DFT results

## Si(100)-(2×1), with one F on each dimer atom, etch step F2(g) → F (on a further Si and a further Si) + F (on its neighbour Si), with the surface's Si-Si parted (the first reaction of F2 near the Si-Si dimer bond of (*Ge)(*Si)(*SiF)SiF; Ge in place of one of the site's Si neighbours), 1.18 nm² cell
rev-vdW-DF2//r2SCAN+rVV10 results
remark: not checked against measurements
reactant adsorption energy before reaction (negative means binding): -0.09 eV
reaction energy ΔE$_r$ from the isolated reactants to the product: -6.42 eV

## amorphous SiO$_2$ with 4.1 OH/nm², reaction O-H* + SiH3(NSi2H6) → O-SiH2(NSi2H6)* + H2 (first ligand exchange), cell cross-section 1.45 nm² parallel to the surface
HSE06-D3(BJ)//r2SCAN+rVV10 results
remark: not checked against measurements; one patch of a glass that a learned potential made
reactant adsorption energy (negative if bound): -0.92 eV
net reaction energy including product desorption, from separated reactants to separated products: -1.35 eV
E$_{rxn}$ at the most stable site found (separated products vs. separated reactants): -1.68 eV
reaction energy excluding product desorption (separated reactants to adsorbed products): -1.42 eV
desorption energy of the volatile product: 0.07 eV

## bare RuO2(110), reaction HfCl4 → HfCl3* + Cl* (dissociative adsorption), 1.18 nm² cell
rev-vdW-DF2//r2SCAN+rVV10 results
remark: not checked against measurements; its electronic state is in doubt; r2SCAN+rVV10's magnetism here may be an artefact
reactant adsorption energy (negative if bound): -3.08 eV
overall reaction energy, from the separated reactants to the product: -2.51 eV
energy change from the separated reactants to the product, at the best site located: -4.01 eV

## β-Si$_3$N$_4$(0001) with 6.0 × 10¹⁴ NH$_2$/cm² and 6.0 × 10¹⁴ NH/cm², etch step (*N)2SiF2 + MeOH(g) → (*N)SiF2(OCH3) + *NH (MeOH breaking the Si-N back bond; once the site has reacted with 1 HF; the site also has a dative bond to *NH2), computational cell spanning 1.50 nm² in the surface plane
HSE06-D3(BJ)//r2SCAN+rVV10 with a ωB97M-V cluster correction results
remark: not checked against measurements
E$_{ads}$ of the reactant (negative if bound): -0.55 eV

## 2×1-reconstructed Ge(001), otherwise H-terminated, reaction SiHCl3(g) → SiCl3* + H* (dissociative adsorption) at the two atoms of one dimer (bare Ge and bare Ge), cell cross-section 2.56 nm² parallel to the surface
rev-vdW-DF2//r2SCAN+rVV10 results
remark: not checked against measurements
reactant adsorption energy (negative if bound): -0.37 eV
overall reaction energy, from the separated reactants to the product: -1.51 eV

## clean Si(001)-2×1, with its top two layers of Ge, reaction AsH3(g) → AsH2* + H* (dissociative adsorption) at the two atoms of one dimer (bare Ge and bare Ge), 2.36 nm² cell
r2SCAN+rVV10 results
remark: not checked against measurements
reactant adsorption energy (negative if bound): -0.85 eV
overall reaction energy, from the separated reactants to the product: -1.74 eV